Calculated properties

1. HfS3SeSn (#2), bromine incorporated on the selenium sublattice (Br(Se)), 1 in 4: r²SCAN+D3(BJ)-ATM substitution energy -0.05 eV
2. Al4As4CdSe (#160), tellurium incorporated on the arsenic sublattice (Te(As)) (site 1 of 4), 1 in 16: DFT-LDA (remark: doubtful: it includes the strain energy of another functional's geometry) substitution energy 0.92 eV
3. CuPt7 (#225), tin incorporated on the copper sublattice (Sn(Cu)), 1 in 4: OFR2 (remark: doubtful: it includes the strain energy of another functional's geometry) substitution energy -0.97 eV
4. HfSe3Te3Zr2, arsenic incorporated on the tellurium sublattice (As(Te)) (site 3 of 3) in a sheet, 1 in 9: r2SCAN meta-GGA substitution energy 0.91 eV